Calculated properties

| crystal | system | method | remark | O K-edge onset energy relative to that of the same atom in the defect-free cell [eV] | E_centroid(with defect) − E_centroid(without defect) for the same atom's O K-edge absorption [eV] |
|---|---|---|---|---|---|
| amorphous InGaZnO4 (cooled at 3 K/ps) | O atom (of a hydroxyl; neighbours In at 2.22 Å (which has 6 O), In at 2.25 Å (6 O), Zn at 2.32 Å (5 O); H at 0.976 Å; 0.98 Å from the defect) at interstitial H (charge +1; as a hydroxyl; nearest metals Zn at 2.3 Å, In at 2.7 Å, In at 2.7 Å, In at 2.8 Å and Zn at 3.0 Å) | r²SCAN with half a core hole | such values missed their lab check; a learned potential made the glass | 1.91 | 0.99 |